| formula | space group | case | functional | result | lab value |
|---|---|---|---|---|---|
| orthorhombic ordered Hg₀.₅Cd₀.₅Se | Pna2₁, orthorhombic | - | r²SCAN+rVV10 | net moment 0.00 μB per atom | - |
| monoclinic FeScTaO₅ | Cc, monoclinic | - | r²SCAN+U | energy of formation -3.01 eV per atom | - |
| trigonal SbAsSe₃ | P3₁, trigonal | (10-12) surface | r²SCAN+rVV10 | surface energy 0.34 J/m² | - |
| monoclinic KFeSeS | Cc, monoclinic | - | r²SCAN+rVV10 | net moment 0.00 μB per atom | - |
| monoclinic Ca₅GeP₂ | P2₁/m, monoclinic | - | DFT-r2SCAN | net moment 0.00 μB per atom | - |
| triclinic CoSbO₂(PO₄) | P-1, triclinic | - | r²SCAN+U+rVV10 | energy of formation -1.81 eV per atom | - |
| tetragonal Ta₂Si | I4/mcm, tetragonal | - | DFT-r2SCAN | theoretical band gap 0.00 eV | band gap 0 eV (metallic, no gap) |
| orthorhombic PtAu₂ZrO₅ | Pnma, orthorhombic | - | DFT-r2SCAN | density 10.52 g/cm³; energy above competing phases 64 meV/atom; cohesive energy 5.02 eV/atom | - |
| monoclinic BaGe₂O₄ | P2₁/c, monoclinic | - | DFT-r2SCAN | energy of formation -2.15 eV per atom | - |
| FeMoF6 | C2/m | - | r²SCAN+U | shear modulus 26 GPa; Young's modulus 60 GPa | - |
| rhombohedral Mg₁₂Co₃Ru₅ | R3, rhombohedral | - | DFT-r2SCAN | bulk modulus 95 GPa | - |
| Sc2Fe3Ru | P63/mmc | - | DFT-PBEsol | energy of formation -0.31 eV per atom | - |
| monoclinic La₂PrScSe₆ | P2₁/c, monoclinic | no spin | DFT-r2SCAN | energy of formation -2.18 eV per atom | - |
| Fe2TiO5 | C2/m | - | r²SCAN+U | energy above competing phases 66 meV/atom | - |
| Mo3CoP4 | R-3m | - | r²SCAN+rVV10 | energy of formation -0.41 eV per atom | - |
| RbInGeCl6 | P3 | no spin | DFT-r2SCAN | energy of formation -1.42 eV per atom | - |